First-principles data

LDA run on tetragonal TaNb2Si2 (tantalum niobium silicide) (P4/mbm) finished: mean density of states in a window of roughly ±0.2 eV centred on E_F = 0.624 states/eV per atom
BLYP run on tetragonal intermetallic PtCuAl6 (P4/mmm) finished: mean density of states in a window of roughly ±0.2 eV centred on E_F = 0.352 states/eV per atom
r2SCAN run on tetragonal intermetallic W5Ta4Co (P4/mmm) finished: mean density of states in a window of roughly ±0.2 eV centred on E_F = 0.501 states/eV per atom, spin polarization P close to the Fermi level = 8.02 %, maximum atom-resolved spin moment = 1.743 μ_B
WC run on cubic intermetallic HfPdNiGa (F-43m) finished: mean density of states in a window of roughly ±0.2 eV centred on E_F = 0.647 states/eV per atom, mean Fermi speed = 4.002 10⁵ m/s